DFT results

The (11-20) surface of Li3CuCl4 in R3m (5.7 Å film) was studied in r²SCAN+D3(BJ), where its CBM depth below vacuum equals 2.21 eV.
Within DFT (PBEsol), Cs2TaBr2I4 in C2/m is found to have an average DOS within approximately ±0.4 eV of the Fermi level of 0.713 states/eV per atom.
Within SCAN, the CdSiSb₂(110) surface in I4̄2d, no. 122 (film 9.0 angstroms in thickness) (remark: doubtful: it includes the strain energy of another functional's geometry) is found to have a surface energy of 0.54 J/m2.
A neutral Si-on-Ge antisite in Ti2SiGe in Pmmm (32-atom cell, from the pure elements) was studied in DFT (PBEsol), where its E_f equals -0.19 eV.
the Mo₂V₉(110) surface in C2/m, no. 12 (film 4.0 angstroms in thickness) was studied in HISS, where its average DOS within approximately ±0.2 eV of the Fermi level equals 0.624 states/eV per atom.
W₃NbS₂Se₆ in Imm2, no. 44 was studied in rVV10, where its average DOS within approximately ±0.4 eV of the Fermi level equals 0.377 states/eV per atom.
Within HISS, a neutral Mg vacancy defect in AlGa₆Mg in P4/mmm, no. 123 (32 atoms/cell) is found to have an average DOS within approximately ±0.4 eV of the Fermi level of 0.311 states/eV per atom.
CsBrClF in P63mc was studied in DFT (PBEsol), where its effective mass of electrons equals 1.03 m₀.